{"compound": "amorphous indium gallium zinc oxide with an atomic ratio of In:Ga:Zn = 1:4:1", "system": "H atom (neighbours Ga at 1.66 Å (which has 3 O), Ga at 1.84 Å (4 O); nearest O at 2.69 and 2.72 Å) at an O vacancy holding one H (charge 0; as H on metal; the missing O was bonded to 1 In and 2 Ga; nearest metals Ga at 1.7 Å, Ga at 2.1 Å, In at 3.0 Å, Ga at 3.2 Å and Ga at 3.3 Å)", "method": "DFT-r2SCAN", "remark": "not checked against measurements; a learned potential made the glass; it may ionize in a larger cell; this form is never the stable one in HSE06", "¹H isotropic hyperfine coupling constant [MHz]": 9.5, "¹H A-tensor principal value (smallest by absolute value) [MHz]": 7.6, "¹H hyperfine interaction along the principal axis of second-strongest coupling [MHz]": 8.1, "¹H HFCC (largest-magnitude principal component) [MHz]": 12.9}